With r2SCAN+rVV10 with HSE06 band edges, we obtain for P-3m1 Mg3Sb2(0001) on Fm-3m MnSe(100) a valence offset (film less substrate) of 1.23 eV and a conduction offset (film less substrate) of -0.453 eV.
Calculations on a film of cubic Mo₃Ge (100) on monoclinic BiVO₄ (010) with r2SCAN+rVV10 with HSE06 band edges (remark: this method failed a lab check: a barrier's change between two metals on one substrate) yield an electron barrier of 0.294 eV and a hole barrier of 2.84 eV.
Calculations on I4/m Ga2Te5(101) on Cmcm Ta3N5(001) with r2SCAN+rVV10 with HSE06 band edges yield a valence offset (film less substrate) of 0.938 eV and a conduction offset (film less substrate) of 0.197 eV.
With HSE06 + spin-orbit coupling, we obtain for a GaN/AlₓGa₁₋ₓN (x = 0.5) heterostructure on AlN(0001) an electron barrier from the first layer into the second of 0.598 eV, a computed first layer's gap of 3.32 eV and a computed second layer's gap of 4.37 eV.
With HSE06 + spin-orbit coupling, we obtain for an InP/InₓAl₁₋ₓAs (x = 0.25) heterostructure on InP(001) an electron barrier from the first layer into the second of 0.509 eV, a hole barrier from the first layer into the second of -0.140 eV, a computed first layer's gap of 1.38 eV and a computed second layer's gap of 1.75 eV.
Calculations on a film of cubic CoSi (110) on cubic BaF₂ (110), coincidence cell 2 with r2SCAN+rVV10 with HSE06 band edges (remark: this method failed a lab check: a barrier's change between two metals on one substrate) yield an electron barrier of 3.07 eV and a hole barrier of 5.76 eV.
With r2SCAN, we obtain for ThCuAs₂ (P4/nmm, #129) a net moment of 0.00 μB/atom.
With r2SCAN+rVV10, we obtain for SnGe7Te8 (R3m) an energy of formation of -0.07 eV/atom.
Calculations on a Zr₁₀Ga₃Sb₃(10-10) slab (P-62m, #189) with r2SCAN yield a surface energy of 1.60 J/m2.
Calculations on Ga₂Si₂O₇ (P2₁/c, #14) with r2SCAN yield a density of 4.24 g/cm³, an energy above competing phases of 32 meV/atom and a cohesive energy of 5.74 eV/atom.
Calculations on a film of monoclinic Ni₃Sn₄ (100) on orthorhombic AlInN₂ (100) [wurtzite (11-20)] with r2SCAN+rVV10 with HSE06 band edges (remark: this method failed a lab check: a barrier's change between two metals on one substrate) yield an electron barrier of 0.849 eV and a hole barrier of 1.67 eV.
With r2SCAN+rVV10, we obtain for a rhombohedral PdCoO₂ (01-12)/orthorhombic Rb₂Se₃ (110) stack a shortest distance across of 2.40 Å and an interface dipole of 1.46 eV.
Calculations on In (001)/HfS₂ monolayer with r2SCAN+rVV10 with HSE06 band edges (remark: this method failed a lab check: a barrier's change between two contacts, against spectra) yield an electron barrier of 0.273 eV and a hole barrier of 1.78 eV.
Calculations on a cubic NdSe (100)/rhombohedral Sb (01-15) stack with r2SCAN+rVV10 yield a work of separation of 0.803 J/m², a shortest distance across of 3.10 Å and a contact potential of -1.64 eV.
With r2SCAN+rVV10, we obtain for F-43m GaSb(111)A on R3m MoS2(0001) a work of separation of 0.361 J/m², a shortest distance across of 3.21 Å and an interface dipole of -0.636 eV.
Calculations on a rhombohedral KLaS₂ (0001)/rhombohedral Al₂O₃ (0001) stack with r2SCAN+rVV10 yield a work of separation of 0.748 J/m², a shortest distance across of 2.43 Å and an interface dipole of -2.57 eV.